First-principles data

r²SCAN+U run on GaTi3O8 in P-1 finished: shear modulus = 85 GPa, Young's modulus = 224 GPa
r²SCAN+rVV10 run on ZrTiMoO7 in P21/c finished: shear modulus = 40 GPa, Young's modulus = 104 GPa
r²SCAN+rVV10 run on Nb2PdSe6 in P2_1/c finished: shear modulus = 12 GPa, Young's modulus = 33 GPa
r²SCAN run on Ni3Al2Si in P-3m1 finished: shear modulus = 77 GPa, Young's modulus = 204 GPa
r²SCAN run on MgBe2(PO4)2 in R3 finished: shear modulus = 52 GPa, Young's modulus = 132 GPa
r²SCAN+U run on HgCrO4 in C2/c finished: shear modulus = 14 GPa, Young's modulus = 36 GPa
r²SCAN run on Co3Ni4Ga5 in P-3m1 finished: shear modulus = 62 GPa, Young's modulus = 167 GPa
r²SCAN+rVV10 run on Ba3Bi2Se6 in C2/m finished: shear modulus = 17 GPa, Young's modulus = 46 GPa